Calculated properties

crystal  symmetry  case  functional  E$_{ads}$ of CO (HSE06+D4) [eV]
(30-1)-oriented Cd$_{2}$Ge$_{2}$AsP$_{3}$ surface  C2  slab: large  the study of adsorption in HSE06+D4 (starting from r2SCAN's structures)  -0.61
(001)-oriented Cs$_{5}$P$_{2}$I surface  I4/mcm  -  the study of adsorption in HSE06+D4 (starting from r2SCAN+rVV10's structures)  -0.23
(11-21)-oriented Al$_{2}$PtHf$_{6}$ surface  P-62m  -  the study of adsorption in HSE06+D4 (starting from r2SCAN's structures)  -3.89
(10-10)-oriented Nb$_{6}$CsTe$_{8}$ surface  P-3  -  the study of adsorption in HSE06+D4 (starting from r2SCAN+rVV10's structures)  -2.59
(112)-oriented ordered Ga$_{0.5}$Al$_{0.5}$Sb surface  P-4m2  slab: large  the study of adsorption in HSE06+D4 (starting from r2SCAN's structures)  -0.72
(100)-oriented kesterite SnZnAg$_{2}$Te$_{4}$ surface  -  -  the study of adsorption in HSE06+D4 (starting from r2SCAN+rVV10's structures)  -0.45
YSb3S6  P21/m  (001) surface  the study of adsorption in HSE06+D4 (starting from r2SCAN+rVV10's structures)  -0.17
ZnInGaO4  P2/m  (31-1) surface, slab: large  the study of adsorption in HSE06+D4 (starting from r2SCAN's structures)  -1.53
(111)-oriented half-Heusler SnAuMg surface  -  -  the study of adsorption in HSE06+D4 (starting from r2SCAN's structures)  -0.44
(10-1)-oriented SiTeS surface  C2/m  slab: large  the study of adsorption in HSE06+D4 (starting from r2SCAN+rVV10's structures)  -0.14
(101)-oriented Ta$_{2}$Bi$_{4}$O$_{11}$ surface  P-1  -  the study of adsorption in HSE06+D4 (starting from r2SCAN's structures)  -0.27
Al2Te2Se  Imm2  (110) surface  the study of adsorption in HSE06+D4 (starting from r2SCAN+rVV10's structures)  -0.74
(0001)-oriented Hf$_{3}$SiC$_{2}$ surface  P6$_{3}$/mmc  -  the study of adsorption in HSE06+D4 (starting from r2SCAN's structures)  -3.272
(112)-oriented ordered Ga$_{0.5}$Al$_{0.5}$P surface  P-4m2  -  the study of adsorption in HSE06+D4 (starting from r2SCAN's structures)  -0.70
Mg2ZnTe3  Cc  (010) surface  the study of adsorption in HSE06+D4 (starting from r2SCAN's structures)  -0.53
(111)-oriented HfAg$_{2}$Ba$_{2}$Se$_{5}$ surface  C2/m  -  the study of adsorption in HSE06+D4 (starting from r2SCAN+rVV10's structures)  -0.88